gas-phase reaction P(NCO)3 → P(NCO)2 + NCO by PBE0-D3(BJ) → reactant P-N distance to the leaving group 1.691 Å, Σ(Wiberg-Mayer bond orders) to the leaving ligand 0.84, relaxed force constant of the cleaved bond, before cleavage 330 N/m, Bader fragment charge of the leaving ligand before dissociation -0.74 e, electronic dissociation energy to unrelaxed fragments 372 kJ/mol
gas-phase reaction PH2(NH2) → PH2 + NH2 by PBE0-D3(BJ) → reactant P-N distance to the leaving group 1.703 Å, Σ(Wiberg-Mayer bond orders) to the leaving ligand 0.98, relaxed force constant of the cleaved bond, before cleavage 339 N/m, Bader fragment charge of the leaving ligand before dissociation -0.69 e, electronic dissociation energy to unrelaxed fragments 337 kJ/mol
gas-phase reaction PH2(NiPr2) → PH2 + NiPr2 by PBE0-D3(BJ) → reactant P-N distance to the leaving group 1.684 Å, Σ(Wiberg-Mayer bond orders) to the leaving ligand 0.98, relaxed force constant of the cleaved bond, before cleavage 439 N/m, Bader fragment charge of the leaving ligand before dissociation -0.69 e, electronic dissociation energy to unrelaxed fragments 295 kJ/mol